| compound | space group | functional | result |
|---|---|---|---|
| rhombohedral Ga₆Zn₁₂Au | R3̄ | DFT-r2SCAN | Au 5d projected DOS at the Fermi level (states/eV per Au atom) 0.055; Zn 3d projected DOS at the Fermi level (states/eV per Zn atom) 0.009; Ga 4s projected DOS at the Fermi level (states/eV per Ga atom) 0.093; Ga 4p projected DOS at the Fermi level (states/eV per Ga atom) 0.41 |
| tetragonal Ga₄Zn₅ | I4/mmm | DFT-r2SCAN | Zn 3d projected DOS at the Fermi level (states/eV per Zn atom) 0.009; Ga 4s projected DOS at the Fermi level (states/eV per Ga atom) 0.14; Ga 4p projected DOS at the Fermi level (states/eV per Ga atom) 0.34 |